First-principles data

- hexagonal InAuZr (P$\bar{6}$2m), (10$\bar{1}$0) surface plane, 18.7 Å film: PET-OMat-S (machine-learned potential) surface energy 1.3 J/m²
- HgZn3STe3 (P3m1), (11-20) surface, 8.5 Å film: HSE12s (remark: doubtful: it includes the strain energy of another functional's geometry) surface energy 0.1 J/m²
- SrOsO3 (C2/m), (001) surface, 4.1 Å film: DFT-LDA (remark: doubtful: it includes the strain energy of another functional's geometry) surface energy 1.2 J/m²
- Ca2LaSbO6 (P21/c), (001) surface, 12.3 Å film: HISS+SOC (remark: doubtful: it includes the strain energy of another functional's geometry) surface energy 1.5 J/m²
- monoclinic Ni$_{3}$PtCr (C2/m), (010) surface plane, 3.6 Å film: r2SCAN meta-GGA surface energy 2.6 J/m²
- VIr5 (Cmmm), (100) surface, 5.7 Å film: HSE12+SOC (remark: doubtful: it includes the strain energy of another functional's geometry) surface energy 3.7 J/m²
- orthorhombic CuTi$_{5}$ (Cmmm), (100) surface plane, 8.0 Å film: r2SCAN meta-GGA surface energy 1.9 J/m²
- TiW2AgAl5 (Fmm2), (010) surface, 6.7 Å film: SG4 (remark: doubtful: it includes the strain energy of another functional's geometry) surface energy 2.0 J/m²
- RuPtNi2Al2 (P4mm), (110) surface, 7.9 Å film: PET-OMat-S (machine-learned potential) surface energy 1.8 J/m²
- hexagonal Ga$_{3}$PdPt$_{2}$Mg$_{3}$ (P$\bar{6}$2m), (10$\bar{1}$0) surface plane, 18.1 Å film: DFT (PBEsol) surface energy 1.3 J/m²
- monoclinic Sn$_{2}$Ga$_{2}$In$_{3}$ (C2/m), (100) surface plane, 15.3 Å film: HSE06 hybrid DFT (remark: doubtful: it includes the strain energy of another functional's geometry) surface energy 0.4 J/m²
- orthorhombic GaCa$_{2}$Si (Amm2), (110) surface plane, 8.9 Å film: MS-B86bl (remark: doubtful: it includes the strain energy of another functional's geometry) surface energy 0.8 J/m²
- hexagonal Ni$_{3}$Mg (P6$_{3}$/mmc), (0001) surface plane, 8.2 Å film: SevenNet-l3i5 (machine-learned potential) surface energy 1.5 J/m²
- tetragonal Ag$_{4}$RhSc$_{5}$ (P4/mmm), (101) surface plane, 13.0 Å film: vdW-DF3-opt1 (remark: doubtful: it includes the strain energy of another functional's geometry) surface energy 1.6 J/m²
- hexagonal Ni$_{5}$Si (P$\bar{6}$2m), (10$\bar{1}$0) surface plane, 7.3 Å film: r2SCAN+rVV10 (remark: doubtful: it includes the strain energy of another functional's geometry) surface energy 2.9 J/m²
- monoclinic La$_{6}$SbTe$_{3}$S$_{2}$ (C2/m), (010) surface plane, 19.6 Å film: PET-OMat-S (machine-learned potential) surface energy 0.8 J/m²
- monoclinic V$_{2}$O$_{3}$ (C2/m), (100) surface plane, 19.9 Å film: HSE06 hybrid DFT (remark: doubtful: it includes the strain energy of another functional's geometry) surface energy 1.8 J/m²
- orthorhombic Au$_{2}$PdTi (Pmmn), (100) surface plane, 9.4 Å film: PET-OMat-S (machine-learned potential) surface energy 1.2 J/m²
- orthorhombic Cd$_{3}$Mg$_{2}$S$_{3}$Se$_{2}$ (Imm2), (100) surface plane, 6.2 Å film: DFT (PBEsol) surface energy 0.5 J/m²
- rhombohedral NaClF$_{2}$ (R$\bar{3}$m), (10$\bar{1}$0) surface plane, 8.6 Å film: DFT (PBEsol) surface energy 0.3 J/m²
- orthorhombic CdAuRbS$_{2}$ (Pcca), (001) surface plane, 13.9 Å film: DFT (PBEsol) surface energy 0.6 J/m²
- orthorhombic RhSc$_{3}$ (Pnma), (010) surface plane, 12.6 Å film: r2SCAN meta-GGA surface energy 1.4 J/m²
- tetragonal Ni$_{3}$RuY$_{4}$ (P4/mmm), (110) surface plane, 9.5 Å film: HSE06 hybrid DFT (remark: doubtful: it includes the strain energy of another functional's geometry) surface energy 1.3 J/m²
- AgZn2GaO4 (I-42m), (100) surface, 7.2 Å film: HISS (remark: doubtful: it includes the strain energy of another functional's geometry) surface energy 1.3 J/m²
- hexagonal Ga$_{3}$PdCa$_{3}$Ge$_{2}$ (P$\bar{6}$2m), (10$\bar{1}$0) surface plane, 6.0 Å film: r2SCAN+SOC surface energy 1.1 J/m²
- trigonal Rh$_{3}$MnSc$_{2}$ (P$\bar{3}$m1), (10$\bar{1}$0) surface plane, 11.5 Å film: HSE06 hybrid DFT (remark: doubtful: it includes the strain energy of another functional's geometry) surface energy 2.1 J/m²
- orthorhombic SrSiO$_{3}$ (Pna2$_{1}$), (010) surface plane, 16.9 Å film: rigid-ion Morse (force field) surface energy 0.5 J/m²
- Mg4AgGa5 (P4/mmm), (110) surface, 8.5 Å film: PET-OMat-S (machine-learned potential) surface energy 0.6 J/m²
- tetragonal Pt$_{4}$Sr$_{2}$Si$_{3}$ (I$\bar{4}$m2), (100) surface plane, 6.2 Å film: r2SCAN+D3(BJ)-ATM (remark: doubtful: it includes the strain energy of another functional's geometry) surface energy 1.3 J/m²
- orthorhombic GaIn$_{4}$P$_{4}$As (Imm2), (100) surface plane, 8.2 Å film: DFT (PBEsol) surface energy 0.7 J/m²
- InGa3 (I4/mmm), (100) surface, 6.1 Å film: DFT (PBEsol) surface energy 0.6 J/m²
- monoclinic Au$_{6}$RhZr$_{2}$ (C2/m), (010) surface plane, 7.7 Å film: HSE06 hybrid DFT (remark: doubtful: it includes the strain energy of another functional's geometry) surface energy 1.6 J/m²